{"formula": "MnCrV3", "sg": "C2/c, #15", "case": "point defect Cu_Mn, substituted fraction x = 1/6", "xc": "GGA-PBEsol", "mean density of states in a window of roughly ±0.4 eV centred on E_F [states/eV per atom]": 0.755}
{"formula": "TiHf5C6", "sg": "P-3m1, #164", "case": "point defect V_C⁰ (site 2 of 3), 36 atoms per supercell", "xc": "r²SCAN+SOC", "mean density of states in a window of roughly ±0.4 eV centred on E_F [states/eV per atom]": 0.148}
{"formula": "AgCr2S4", "sg": "I4_1/amd, #141", "case": "point defect He_i⁰, 28 atoms per supercell", "xc": "GGA-PBEsol", "remark": "doubtful: the cell, or its vacuum, may be too small for this result", "mean density of states in a window of roughly ±0.4 eV centred on E_F [states/eV per atom]": 0.300, "spin polarization ratio near the Fermi energy [%]": 85.14, "total magnetic moment per cell [μB]": 22}
{"formula": "RuSr2LiO6", "sg": "Fm-3m, #225", "case": "point defect V_Li⁰, 40 atoms per supercell", "xc": "DFT-LDA", "mean density of states in a window of roughly ±0.4 eV centred on E_F [states/eV per atom]": 0.438}
{"formula": "Ga3Ir2Sc3", "sg": "P31m, #157", "case": "point defect Hf_Sc, substituted fraction x = 1/9", "xc": "vdW-DF-C09", "mean density of states in a window of roughly ±0.4 eV centred on E_F [states/eV per atom]": 0.579}
{"formula": "Fe2Pd8Al", "sg": "C2/m", "xc": "GGA-PBEsol", "mean density of states in a window of roughly ±0.4 eV centred on E_F [states/eV per atom]": 0.743, "spin polarization ratio near the Fermi energy [%]": -40.96, "maximum atom-resolved spin moment [μB]": 3.191}
{"formula": "Al4Au3MgSr2", "sg": "P-4m2, #115", "case": "point defect Sr_i⁰, 30 atoms per supercell", "xc": "HSE", "mean density of states in a window of roughly ±0.4 eV centred on E_F [states/eV per atom]": 0.364}
{"formula": "RhYSb", "sg": "F-43m, #216", "case": "point defect La_Y, substituted fraction x = 1/8", "xc": "GGA-PBEsol", "mean density of states in a window of roughly ±0.4 eV centred on E_F [states/eV per atom]": 0.931}
{"formula": "ZnAs4", "sg": "P2_1/c, #14", "xc": "DFT-LDA", "mean density of states in a window of roughly ±0.4 eV centred on E_F [states/eV per atom]": 0.139}
{"formula": "Ba5Sn2Bi", "sg": "Fmmm", "xc": "r²SCAN", "mean density of states in a window of roughly ±0.4 eV centred on E_F [states/eV per atom]": 0.449}
{"formula": "BaZnAl3", "sg": "I4mm", "xc": "rev-vdW-DF2", "mean density of states in a window of roughly ±0.4 eV centred on E_F [states/eV per atom]": 0.333}
{"formula": "Bi3Pd4", "sg": "I4/mmm, #139", "xc": "r²SCAN", "mean density of states in a window of roughly ±0.4 eV centred on E_F [states/eV per atom]": 0.346}
{"formula": "Cu2MgSrSi2", "sg": "P-3m1, #164", "case": "point defect H_i⁰, 24 atoms per supercell", "xc": "r²SCAN+SOC", "mean density of states in a window of roughly ±0.4 eV centred on E_F [states/eV per atom]": 0.338}
{"formula": "In3CuAu12", "sg": "P4/mmm, #123", "case": "point defect Pb_In (site 1 of 2), substituted fraction x = 1/6", "xc": "r²SCAN+SOC", "mean density of states in a window of roughly ±0.4 eV centred on E_F [states/eV per atom]": 0.323}
{"formula": "AlNbTiN", "sg": "P-6m2, #187", "case": "point defect Nb_Al⁰ (next to 6 Al and 6 Ti), 32 atoms per supercell", "xc": "GGA-PBEsol", "mean density of states in a window of roughly ±0.4 eV centred on E_F [states/eV per atom]": 0.508}
{"formula": "Ti3C2O", "sg": "C2/m, #12", "xc": "r²SCAN", "mean density of states in a window of roughly ±0.4 eV centred on E_F [states/eV per atom]": 0.328}